First-principles data

According to r²SCAN+D3(BJ), the (100) surface of CaMgSb2 [Pmmn] (6.5 Å film) (remark: doubtful) has a work function of 4.4 eV.

According to LDA, a neutral Sb-on-Y antisite (next to 1 Ge, 2 Sb and 3 Se) in Y6Ge2SbSe3 [P-1] (36-atom cell) has a density of states within about 0.4 eV of the Fermi level of 0.232 states/eV per atom.